Calculated properties

Crystal; Space group; System; Theory; Magnetic moment per atom [μB per atom]
MnCoPt4Al2; R-3m; at 15 GPa; DFT-LDA; 0.67
CrPtTe4; P2/m; at 2 GPa; DFT-LDA; 0.45
NiPd; R-3m; -; GGA-PBE; 0.53
Ni₃PtFe₄; C2/m, no. 12; biaxial ε∥ = +1%, (001) plane; GGA-PBEsol; 1.60